MgGa<sub>2</sub>Al<sub>2</sub> (No. 15) was studied in r2SCAN meta-GGA, where its interband ε2 (3 eV) equals 7.6 and its interband ε2 (5 eV) equals 1.6.

BaCaPd<sub>2</sub>P<sub>2</sub> (No. 164) was studied in r2SCAN meta-GGA, where its reflectance (450 nm) equals 41 %, its reflectance (550 nm) equals 39 %, its reflectance (633 nm) equals 50 % and its reflectance (650 nm) equals 51 %.